{"formula": "hexagonal InZnSc", "sg": "P63mc", "xc": "r²SCAN", "formation energy [eV per atom]": -0.48}
{"formula": "cubic GaRhNb6", "sg": "Pm-3", "xc": "PBE", "formation energy [eV per atom]": -0.25}
{"formula": "Ta2W2Re3Ni2", "sg": "I4/mmm", "xc": "r²SCAN", "formation energy [eV per atom]": -0.19}
{"formula": "rhombohedral GaIn2MnO6", "sg": "R3m", "xc": "r²SCAN", "formation energy [eV per atom]": -1.95}